Simulation summary

HSE06 run on LiTiPdGa [F4̄3m] finished: computed Eg = 1.15 eV
r²SCAN+D4 run on NO₃ [Cmme] finished: computed Eg = 1.60 eV
HSE06 run on RbTeF₅ [Cmcm] finished: computed Eg = 6.89 eV
HSE06 run on IrAsTe [P2₁3] finished: computed Eg = 1.45 eV